Computed values

amorphous InGaO_x (In/Ga = 1/5), Ga atom (bonded to 5 O at 1.92 to 2.03 Å), pristine structure from quench run 1 by r2SCAN with semicore states (remark: such values missed their lab check; a learned potential made the glass) -> ⁷¹Ga quadrupole coupling constant (C_Q) 21.5 MHz
amorphous Ga2O3, Ga atom (with a share of the trapped electrons; neighbours O at 1.91, 1.95 and 2.01 Å; nearest metal Ga at 2.45 Å; 1.63 Å from the defect) at an O vacancy holding one H (charge -1; as H on metal; the missing O was bonded to 3 Ga; nearest metals Ga at 1.1 Å, Ga at 1.6 Å, Ga at 2.5 Å, Ga at 3.1 Å and Ga at 3.4 Å) by r2SCAN (remark: such values missed their lab check; a learned potential made the glass; metals trap two of the electrons, and in HSE06 such forms are almost never as stable as charge +1) -> ⁷¹Ga quadrupole coupling constant (C_Q) -26.6 MHz, quadrupolar asymmetry 0.43
a-InGaZnO4 (cooling rate 270 K/ps), Ga atom (bonded to 4 O; 3.44 Å from the defect) at interstitial H (charge -1; as H on metal; nearest metals Ga at 1.6 Å, Zn at 3.0 Å, In at 3.0 Å, Zn at 3.1 Å and Ga at 3.2 Å) by r2SCAN (remark: such values missed their lab check; a learned potential made the glass; usually not the lowest form at this charge; includes a lasting rearrangement of the glass) -> ⁷¹Ga quadrupole coupling constant (C_Q) 17.9 MHz, quadrupolar asymmetry 0.34
a-In–Ga–Zn–O with cation ratio In:Ga:Zn = 1:3:2, Ga atom (bonded to 4 O at 1.83 to 1.87 Å), pristine structure from quench run 4 by r2SCAN (remark: such values missed their lab check; a learned potential made the glass) -> ⁷¹Ga quadrupole coupling constant (C_Q) -12.6 MHz, quadrupolar asymmetry 0.34